When neutral v_Ge (site 6 of 8) in tantalum niobium molybdenum germanide TaNb2MoGe8 in Pm, no. 6 (cell size N_atoms = 24) is calculated with SG4, the density of states within about 0.4 eV of the Fermi level is 0.548 states/eV per atom.
When neutral Pt_Fe in Fe-Pt-Ni compound Fe2Pt3Ni3 in Pmmm, no. 47 (cell size N_atoms = 32) is calculated with r²SCAN+rVV10, the density of states within about 0.4 eV of the Fermi level is 0.656 states/eV per atom, the spin polarisation near the Fermi level is -54.18 %, the net spin moment of the cell is 38.01 μB and the largest spin moment on one atom is 3.433 μB.
When the yttrium indium telluride YIn3Te4 in R-3m, no. 166 is calculated with HSE06, the density of states within about 0.4 eV of the Fermi level is 0.218 states/eV per atom.
We ran r2SCAN on neutral Fe_Ge (site 2 of 3) in zirconium iron germanide ZrFe6Ge6 in P6/mmm, no. 191 (cell size N_atoms = 39) (remark: not the ground state) and found that its density of states within about 0.4 eV of the Fermi level is 0.502 states/eV per atom, its spin polarisation near the Fermi level is -9.95 %, its net spin moment of the cell is 44.36 μB and its largest spin moment on one atom is 3.091 μB.
When Hg substituting for Zn in Ni2AuZn in P4/mmm (1 in 8) is calculated with r2SCAN, the density of states within about 0.4 eV of the Fermi level is 0.748 states/eV per atom, the spin polarisation near the Fermi level is -54.29 %, the net spin moment of the cell is 5.555 μB and the largest spin moment on one atom is 0.435 μB.
When the Ti-Fe-Pt compound TiFePt2 in P4/mmm, no. 123 is calculated with r2SCAN (remark: doubtful), the density of states within about 0.4 eV of the Fermi level is 0.447 states/eV per atom, the spin polarisation near the Fermi level is -59.20 % and the largest spin moment on one atom is 2.859 μB.
We ran MS0 on the Sc-Hf-Pd compound ScHfPd6 in P63/mmc, no. 194 and found that its density of states within about 0.4 eV of the Fermi level is 0.567 states/eV per atom.
When Nb_Ta in Hf2Ta2CN3 in P-3m1, no. 164 (1 out of 8) is calculated with PBEsol, the density of states within about 0.4 eV of the Fermi level is 0.309 states/eV per atom.
When the aluminum germanide Al8Ge in I4/mmm, no. 139 is calculated with SCAN (remark: doubtful), the density of states within about 0.4 eV of the Fermi level is 0.429 states/eV per atom.
We ran HSE06 on Al substituting for Ga in Ca6MgGa in C2/m (1 in 4) and found that its density of states within about 0.4 eV of the Fermi level is 0.635 states/eV per atom.
We ran HSE06 on the Y-Pt-Pd-In compound Y2PtPd3In2 in P3m1, no. 156 and found that its density of states within about 0.4 eV of the Fermi level is 0.451 states/eV per atom.
We ran r2SCAN on Ga_Al (next to 6 Al, 2 Ir and 5 Pd) in Ir-Pd-Al compound IrPd3Al4 in R3, no. 146 (1 out of 16) and found that its density of states within about 0.4 eV of the Fermi level is 0.368 states/eV per atom.
We ran r²SCAN+rVV10 on CaNi2Zn3 in P6/mmm (remark: doubtful) and found that its density of states within about 0.4 eV of the Fermi level is 0.437 states/eV per atom.
We ran OFR2 on neutral Se_Pt (site 3 of 4) in Pt2Se3Te in P3m1, no. 156 (cell size N_atoms = 36) and found that its density of states within about 0.4 eV of the Fermi level is 0.296 states/eV per atom.
When Hf_Ti (site 3 of 5) in titanium vanadium aluminum nitride Ti5V3Al2N6 in P3m1, no. 156 (doped with 20% hafnium) is calculated with LDA, the density of states within about 0.4 eV of the Fermi level is 0.486 states/eV per atom.
We ran r²SCAN+SOC on Zr4CuC2N in R-3m, no. 166 and found that its density of states within about 0.4 eV of the Fermi level is 0.462 states/eV per atom.
When Mn_Fe in iron thallium sulfide Fe2TlS2 in I4/mmm, no. 139 (1 out of 10) is calculated with r2SCAN, the density of states within about 0.4 eV of the Fermi level is 0.416 states/eV per atom.
We ran HSE03 on a neutral B vacancy in hP16-WB3 in P63/mmc (48-atom cell) and found that its density of states within about 0.4 eV of the Fermi level is 0.103 states/eV per atom.
We ran PBEsol on Pd substituting for Ir in Y2IrNiAl in Imm2 (16.7% Pd) and found that its density of states within about 0.4 eV of the Fermi level is 0.759 states/eV per atom.
We ran N12 on Pt_Au (10-fold site) in Au-Cu-Sn compound Au2Cu2Sn in I4mm, no. 107 (1 out of 10) and found that its density of states within about 0.4 eV of the Fermi level is 0.313 states/eV per atom.
We ran HSE06 on neutral v_Ni in Co-Ni compound Co4Ni3 in P63/m, no. 176 (cell size N_atoms = 28) (remark: doubtful: the cells may be in different spin or electronic states, so their differences needn't come from the stated change) and found that its density of states within about 0.4 eV of the Fermi level is 0.278 states/eV per atom, its spin polarisation near the Fermi level is -24.12 %, its net spin moment of the cell is 39.87 μB and its largest spin moment on one atom is 2.153 μB.
When the Ag-Ga-Sn compound AgGa6Sn in P4/mmm, no. 123 is calculated with PBEsol, the density of states within about 0.4 eV of the Fermi level is 0.403 states/eV per atom.
When the iridium platinum antimonide IrPt3Sb8 in R-3, no. 148 is calculated with N12 (remark: doubtful), the density of states within about 0.4 eV of the Fermi level is 0.394 states/eV per atom.
When Mg5Pt3 in P-1 is calculated with r2SCAN, the density of states within about 0.4 eV of the Fermi level is 0.334 states/eV per atom.